DFT results

## V2OF5 in P1, No. 1
r2SCAN+U results
elastic constant (C24): -12.8 GPa
elastic constant (C25): -0.1 GPa
elastic constant (C26): -2.4 GPa
elastic constant (C34): 2.9 GPa
elastic constant (C35): 0.0 GPa
elastic constant (C36): 0.3 GPa

## Cd(C4H3N2Cl)2(SCN)2 in P-1
r2SCAN+rVV10 results
elastic constant (C24): -2.2 GPa
elastic constant (C25): -2.4 GPa
elastic constant (C26): 0.9 GPa
elastic constant (C34): -4.8 GPa
elastic constant (C35): 6.1 GPa
elastic constant (C36): -2.6 GPa

## C16H15N3O2S in P-1, No. 2
r2SCAN+rVV10 results
mean Bader charge (C): 0.03 e
mean Bader charge (H): 0.07 e
mean Bader charge (O): -1.38 e
mean Bader charge (N): -0.52 e
mean Bader charge (S): 2.71 e

## K2ScNpSe4 in P2/m, No. 10
r2SCAN+rVV10 results
magnetisation: 0.21 T